compound  system  theory  remark  ⁶⁷Zn quadrupolar coupling constant C_Q [MHz]
amorphous InGaZnO_x (In/Ga/Zn molar ratio 10/1/1)  Zn atom (bonded to 4 O; 3.17 Å from the defect) at an O vacancy with one H 2.6 Å away (charge -1; as H on metal; the missing O was bonded to 3 In; the metals nearest to the vacant site are In at 1.9 Å, In at 2.2 Å, In at 2.3 Å, In at 2.9 Å and Zn at 3.2 Å)  LAK on r2SCAN geometries  such values missed their lab check; a learned potential made the glass; it may ionize in a larger cell; metals trap two of the electrons, and in HSE06 such forms are almost never as stable as charge +1  -18.2
a-GaZnO (Ga:Zn = 2:1)  Zn atom (bonded to 4 O; 3.27 Å from the defect) at interstitial H (charge -1; as a hydroxyl; nearest metals Zn at 2.3 Å, Ga at 2.4 Å, Zn at 2.9 Å, Ga at 2.9 Å and Ga at 3.1 Å)  HSE06 on r2SCAN geometries  such values missed their lab check; a learned potential made the glass; metals trap two of the electrons; includes a lasting rearrangement of the glass  -11.5
a-InZnO (In:Zn = 1:5)  Zn atom (bonded to 4 O; 3.35 Å from the defect) at interstitial H (charge -1; as H on metal; nearest metals Zn at 1.6 Å, Zn at 1.9 Å, Zn at 2.1 Å, Zn at 3.0 Å and Zn at 3.1 Å)  LAK on r2SCAN geometries  such values missed their lab check; a learned potential made the glass; usually not the lowest form at this charge  -20.3
amorphous In-Zn oxide (In:Zn = 1:1)  Zn atom (bonded to 4 O; 3.69 Å from the defect) at interstitial H (charge -1; as H on metal; nearest metals Zn at 1.7 Å, Zn at 1.8 Å, Zn at 2.8 Å, Zn at 3.1 Å and In at 3.5 Å)  LAK on r2SCAN geometries  such values missed their lab check; a learned potential made the glass; usually not the lowest form at this charge  21.8